Simulation summary

When gaseous Ni(tmeda)(SiH3)Cl (tmeda: tetramethylethylenediamine) is calculated with r2SCAN-D4//ωB97X-D3(BJ), the ΔE<sub>ST</sub> (triplet minus singlet) is 24.7 kJ/mol.
We ran optB88-vdW//r2SCAN+rVV10 on MoCl5 adsorbed on a full inhibitor layer of butanethiol (bound by BuSH → C4H9* + S* + ½ H2; 2.7 per nm²) on clean W(110) (1.48 nm² of surface per supercell) (remark: not checked against measurements; the inhibitors move aside, over an unknown barrier) and found that its molecular adsorption energy, E(surface + molecule) − E(surface) − E(molecule) is -4.42 eV.
We ran r2SCAN+rVV10 on vacancy-compensated Mg-doped Pca2₁ Hf<sub>0.5</sub>Zr<sub>0.5</sub>O<sub>2</sub>, Mg on 3.12% of cation sites and vacancies on 1.56% of O sites ((001) film, +3% biaxial strain, one Zr<sub>16</sub>Hf<sub>15</sub>MgO<sub>63</sub> SQS) and found that its cell volume per cation is 34.99 Å³, its average anion off-centring along the polar direction, relative to the fluorite sites is 0.229 Å and its mean in-plane stress (tensile positive) is 10.9 GPa.
We ran PBEsol on Ir_4 cluster on the bare WC(0001) surface with W as the outermost layer (non-reacted adsorption configuration) (remark: the same calculation in r2SCAN+rVV10 missed its lab check; a larger cell may hold a lower, longer shape) and found that its energy of the heaped or upright form less the flat-lying form is 3.00 eV.
We ran PBEsol on the polar Pca2₁ phase of ZrO<sub>2</sub> with 6.25 cat.% La and 6.25 cat.% Nb (zero external stress, one Zr<sub>28</sub>La<sub>2</sub>Nb<sub>2</sub>O<sub>64</sub> SQS supercell, one domain, index 1 for the long axis and 3 for the polar axis, pointing along P relative to fluorite) (remark: not checked against measurements) and found that its elastic modulus C11 is 327 GPa, its elastic modulus C22 is 360 GPa, its elastic modulus C33 is 342 GPa, its elastic modulus C23 is 125 GPa, its elastic modulus C13 is 104 GPa and its elastic modulus C12 is 134 GPa.
When a Ga atom (bonded to 4 O; 2.73 Å from the defect) at interstitial H (charge -1; as a hydroxyl; nearest metals Zn at 2.4 Å, Zn at 2.4 Å, In at 2.7 Å, In at 2.7 Å and Ga at 2.7 Å) in amorphous phase of In-Ga-Zn-O with 5:1:3 cation stoichiometry is calculated with r2SCAN (remark: such values missed their lab check; a learned potential made the glass; it may ionize in a larger cell; metals trap two of the electrons, and in HSE06 such forms are almost never as stable as charge +1; the sign means little, as η is near 1), the NQCC C_Q for Ga-71 is 13.9 MHz and the quadrupolar asymmetry is 0.91.
When an O atom (bonded to 1 In and 3 Zn at 1.94 to 2.20 Å) (the lower in coupling of 2 such) in amorphous phase of In-Ga-Zn-O with 1:1:4 cation stoichiometry (quenched, defect-free, sample ID 1) is calculated with HSE06 on r2SCAN geometries (remark: such values missed their lab check; a learned potential made the glass), the nuclear quadrupole coupling constant C_Q of ¹⁷O is -2.30 MHz.
We ran rev-vdW-DF2 on NH<sub>2</sub> adsorbed at the bare (001) face of β-Mo<sub>2</sub>N (adsorbed without dissociation, 0.69/nm²) (remark: the surface is metastable, as it has a lower form) and found that its shortest N-Mo bond length between adsorbate and surface is 2.20 Å.
We ran HSE06 on a copper substitutional (CuSi) in diamond cubic silicon (space group Fd-3m) (charge -2, spin 1/2, about Cs symmetry, nucleus: Si with 4 Si at 2.34 to 2.36 Å, 5.81 Å from the atom with the most spin) (remark: the isotropic part lacks core polarization) and found that its isotropic part of the ²⁹Si hyperfine tensor is -12.7 MHz and its anisotropic ²⁹Si hyperfine constant b (A∥ = a + 2b) is -2.33 MHz.
We ran HSE06 on titanium in an interstitial position (Ti<sub>i</sub>) in alpha-gallium(III) nitride (charge +1, spin 3/2, about C3v symmetry, nucleus: N with 4 Ga at 1.96 to 2.03 Å and 1 Ti at 2.38 Å, 2.38 Å from the atom with the most spin, mean of 3 alike) (remark: the ground state is unsure) and found that its isotropic hyperfine parameter A<sub>iso</sub> of ¹⁴N is 2.20 MHz, its ¹⁴N anisotropic hyperfine constant b (A∥ = a + 2b) is 0.47 MHz, its ¹⁴N nuclear quadrupole coupling constant is 0.58 MHz, its η<sub>EFG</sub> is 0.32, its net spin within the atom's Voronoi cell is 0.046 electrons and its s-orbital spin population in the atom's PAW sphere is 0.002 electrons.
When F atom loss from gaseous OsO<sub>3</sub>F<sub>2</sub> to form OsO<sub>3</sub>F is calculated with r2SCAN-D4//ωB97X-D3(BJ) (remark: not checked against measurements), the 0 K bond dissociation energy is 3.39 eV.
When gaseous Rh(C4H6)⁻ (singlet, anion of: (butadiene)rhodium) is calculated with PBE0-D3(BJ)//ωB97X-D3(BJ) (remark: a ground state's spin is unsure), the singlet–triplet splitting ΔE<sub>ST</sub> (triplet minus singlet, no ZPE) is -0.11 eV.
When AlN (wurtzite), Ca content 8.33% and Si content 8.33% of cation sites ((0001) film, ε<sub>xx</sub> = ε<sub>yy</sub> = +2%, single SQS cell (Al<sub>40</sub>Ca<sub>4</sub>Si<sub>4</sub>N<sub>48</sub>), single ferroelectric domain) is calculated with r2SCAN (remark: not checked against measurements), the elastic modulus C11 is 321 GPa, the elastic modulus C12 is 105 GPa, the elastic modulus C13 is 106 GPa, the elastic modulus C33 is 285 GPa and the elastic modulus C44 is 113 GPa.
We ran r2SCAN+rVV10//rev-vdW-DF2 on the step AlBr(ad) + H(ad) → Al(ad) + HBr(ad) on the Al termination of Al<sub>3</sub>Ta(110) (remark: this method puts whole depositions too far uphill; the surface itself rearranges) and found that its ΔE<sub>rxn</sub> (species adsorbed separately) is 1.12 eV.
When the reaction 5 Al(C2H5)3(g) + TaCl5(g) → Ta(s) + 5 Al(C2H5)2Cl(g) + 5/2 C2H4(g) + 5/2 C2H6(g) is calculated with rev-vdW-DF2 (remark: this method missed its lab check, putting depositions too far uphill), the reaction energy (electronic) is -1.75 eV, the Gibbs reaction energy at 200 °C, all gases at 1 bar each is -4.50 eV, the Gibbs reaction energy at 300 °C, all gases at 1 bar each is -5.05 eV and the Gibbs reaction energy at 400 °C, all gases at 1 bar each is -5.59 eV.
When an O atom (bonded to 1 In and 3 Zn; 3.06 Å from the defect) at an O vacancy (charge +2; the missing O was bonded to 2 In and 2 Zn; nearest metals Zn at 1.8 Å, In at 2.3 Å, Zn at 2.9 Å, In at 2.9 Å and Zn at 3.2 Å) in amorphous In-Ga-Zn oxide (In:Ga:Zn = 2:1:2) is calculated with r2SCAN (remark: not checked against measurements; a learned potential made the glass; without the cell's charged background, about 0.2 eV higher per unit of positive charge; with the core hole its sign may differ), the initial-state O 1s core-level shift (CLS) from the mean O binding energy in the defect-free film is 0.17 eV and the initial-state chemical shift of the O 1s XPS binding energy from the same atom's defect-free value is 0.30 eV.
When solid Ti(C6H6NO)2(NMe2)2 (C6H6NO has SMILES Cc1cccc([O-])n1) (molecular solid, P-1, 2 f.u. per primitive cell) is calculated with PBE0-D4//rev-vdW-DF2 (remark: the same calculation in rev-vdW-DF2 missed its lab check on differences between like compounds), the static sublimation energy without vibrational contributions is 112.4 kJ/mol, the latent heat of sublimation at 298 K, estimated by subtracting 2RT from the static energy is 107.5 kJ/mol and the D4 dispersion contribution to the static sublimation energy is 128.8 kJ/mol.
When rutile-phase TiO<sub>2</sub> containing 1 Al and 1 Ta in place of Ti atoms per 8 formula units (lowest-energy configuration found, (110) film under +2% biaxial strain, space group P1, ideal rutile axes with a ≤ b, single domain, constant strain, 0 K) is calculated with PBEsol (remark: the same calculation in r2SCAN+rVV10 missed its lab check; for one orientation of the dopants; seems to include a switch that may be irreversible; the cell is polar, so this may be a frozen ferroelectric's response; r2SCAN+rVV10 missed a lab check of how strain shifts anatase's soft mode; undoped rutile TiO2 comes out much too soft), the through-thickness polarization induced by a 1 MV/cm field (polarity with the stronger response) is 22.14 μC/cm² and the stored energy density U (E = 1 MV/cm, out of plane, softer polarity) is 4.44 J/cm³.
We ran LAK with a full core hole on r2SCAN geometries on an O atom (neighbours Zn at 2.02 Å (which has 4 O), In at 2.11 Å (5 O), In at 2.12 Å (5 O), In at 2.27 Å (5 O); 2.54 Å from the defect) at an O vacancy (charge +2; the missing O was bonded to 3 In; nearest metals In at 2.1 Å, In at 2.2 Å, In at 2.2 Å, Zn at 3.0 Å and In at 3.2 Å) in glassy InGaZnO<sub>4</sub> (convolved with a 1 eV broadening function, energies calibrated on the observed peak of ZnO) (remark: not checked against measurements; a learned potential made the glass) and found that its σ<sub>peak</sub> (O K-edge absorption, 1st of 3 peaks) is 0.91 Mb, its X-ray absorption cross-section σ at the 2nd of 3 O K-edge peaks is 0.97 Mb and its oxygen K-edge X-ray absorption cross section at peak 3 of 3 is 0.49 Mb.
When the gas-phase reaction ZrEt3 → ZrEt2 + Et is calculated with ωB97M(2)//PBE0-D3(BJ) (remark: not checked against measurements; a ground state's spin is unsure), the BDE at 298 K is 272.0 kJ/mol.
When Zn at the Σ5 symmetric tilt grain boundary with [001] tilt axis and (310) GB plane in bcc Mo (area per solute atom of 0.78 nm²) is calculated with r2SCAN (remark: this method missed its lab check), the segregation energy at the preferred site with respect to the substitutional position in bulk Mo (negative = exothermic) is -0.36 eV.
We ran r2SCAN+rVV10 on benzene adsorbed on α-quartz SiO2(0001) with 9.7 geminal silanols per nm² (adsorbed without dissociation, 0.70/nm²) (remark: this method missed its lab check) and found that its E<sub>slab</sub>+ads − E<sub>slab</sub> − E<sub>ads</sub>,free is -0.36 eV.
We ran r2SCAN+rVV10 on P21/c-Hf<sub>0.5</sub>Zr<sub>0.5</sub>O<sub>2</sub> (epitaxially strained to the (011) plane of the polar phase at -1% biaxial strain, in its own lowest-energy orientation, single Hf<sub>16</sub>Zr<sub>16</sub>O<sub>64</sub> SQS) and found that its effective coordination number around Hf is 6.4, its average bond distance of Hf to its bonded neighbors is 2.132 Å, its effective coordination number around Zr is 6.4, its average bond distance of Zr to its bonded neighbors is 2.145 Å, its effective coordination number around O is 3.3 and its average bond distance of O to its bonded neighbors is 2.141 Å.
We ran PBEsol on Al randomly substituted for Ta in tantalum monocarbide (TaC) (space group Fm-3m) (defect-to-lattice-site ratio 12.0:100, corresponding to 24% of the tantalum positions) and found that its DOS at E<sub>F</sub> is 0.25 states/(eV atom).